formula & system & method & Wiberg index of the scissile Al–F bond to the leaving group & charge of the central Al in Knizia's intrinsic atomic orbital scheme [e] & partial charge on the leaving fluorine from intrinsic atomic orbital analysis [e] \\
\hline
intermediate in the aqueous cleavage of the Al-F bond of [AlF(H2O)4-F]⁺ by F⁻ & 3 further explicit waters, etchant at 1 mol/L, a path on which the metal first binds the new group; at this point: with the bond whole and a new group other than water on the metal & ωB97M-V/SMD//B3LYP-D4 & 0.48 & 1.52 & -0.70 \\
second transition state in the aqueous cleavage of the Al-F bond of AlF2(H2O)3-F by HF & 3 further explicit waters, etchant at 1 mol/L, a path on which the metal first binds the new group; at this point: Al-F breaks and H transfer & ωB97M-V/SMD//B3LYP-D4 & 0.12 & 1.56 & -0.52 \\